formula & space group & theory & result \\
\hline
BaO$_{5}$PtY$_{2}$ & #127 & DFT (r2SCAN) & theoretical density 7.77 g/cm3; decomposition energy ΔE$_{d}$ (compound minus competing phases) 10 meV/atom; E$_{coh}$ per atom 6.29 eV/atom \\
GeNTi$_{2}$ & #194 & DFT (r2SCAN) & shear modulus G 93 GPa; Young's modulus (Y) 239 GPa \\
Ba$_{2}$N$_{3}$V & #64 & DFT (r2SCAN) & V/N 18 Å³ per atom \\
LiMnCl3 & C2/m & hybrid DFT (HSE06) & computed band gap 5.3 eV \\